Calculated properties

4H-GaSe, V_Ga^0 defect (site 3 of 4), 48-atom cell
functional: PBE+D3
remark: doubtful
M_tot per cell: 0.046 μB
largest single-site spin moment (m_max): 0.004 μB

MoSSe [P-6m2, no. 187], Sb_Se defect, 1 in 8
functional: LDA
remark: doubtful
M_tot per cell: 0.058 μB
largest single-site spin moment (m_max): 0.006 μB

N2W [Fd-3m, no. 227], O_N defect, 1 in 16
functional: GGA-PBEsol
remark: doubtful
M_tot per cell: 0.011 μB
largest single-site spin moment (m_max): 0.001 μB

zinc-blende AsIn, Ge_As defect, 1 in 16
functional: LDA
remark: doubtful
M_tot per cell: 0.000 μB
largest single-site spin moment (m_max): 0.000 μB

CaClF [P6_3/mmc, no. 194], La_Ca defect, 1 in 8
functional: r²SCAN+D3(BJ)-ATM
M_tot per cell: 0.926 μB
largest single-site spin moment (m_max): 0.274 μB

ScBiSb2Te6, neutral Bi-on-Te antisite (site 5 of 6) in a sheet, 20-atom cell
functional: GGA-PBEsol
remark: doubtful
M_tot per cell: 0.480 μB
largest single-site spin moment (m_max): 0.042 μB

Al5GaIn2N8 [P3m1, no. 156], V_N^0 defect (site 8 of 8), 48-atom cell
functional: GGA-PBE
remark: doubtful: the moment doesn't fit the electron count, so bands are partly filled on this k-mesh
M_tot per cell: 0.520 μB
largest single-site spin moment (m_max): 0.025 μB

Ca2GeO4 [P2_1/c, no. 14], Cl_O defect (site 2 of 4), 1 in 16
functional: GGA-PBEsol
M_tot per cell: 1 μB
largest single-site spin moment (m_max): 0.131 μB